DFT results

Task: estimate the CHGNet 0.3.0 (machine-learned potential) result for Si5GeN8 (#9).
Answer: mean atomic volume 11.0 Å3/atom